Simulation summary

| formula | theory | remark | nearest-neighbor Si distance at the lowest-energy site [angstrom] | perpendicular height over the clean surface's highest atom, in the most favorable site [angstrom] | Bader charge at the most stable site [e] | adatom local spin magnetic moment, magnitude, by Hirshfeld analysis at the energetically most favorable site [μB] |
|---|---|---|---|---|---|---|
| single Co_ad on Si(111) with all top-layer Si atoms singly Cl-terminated | r²SCAN+rVV10 | the adatom is metastable, as it's lower once it enters or rearranges the surface; it lies within the top layers, so is no ordinary adatom; may depend on the cell and k-mesh | 2.27 | -2.73 | -0.27 | 0.58 |